Simulation summary

Ta5NbN6 (Pm) was studied in rev-vdW-DF2, where its density of states within about 0.4 eV of the Fermi level equals 0.113 states/eV per atom.

Within AM05, FeTeSe (Pmn2₁, #31) (remark: doubtful: it includes the strain energy of another functional's geometry) is found to have a formation energy of -0.3 eV per atom.

Within DFT-PBEsol, the neutral V_As defect (site 3 of 5) in ordered In₀.₈Al₀.₂As (Cm, #8) (30-atom supercell, referenced to the pure elements) (remark: doubtful: it includes the strain energy of another functional's geometry) is found to have a formation energy of 2.3 eV.

The (112̄0) face of hcp Al (thickness t = 7.1 Å) was studied in DFT-PBE, where its work function equals 4.1 eV. In experiments on Al (phase not stated), the work function is 4.2 eV (value at 0 K).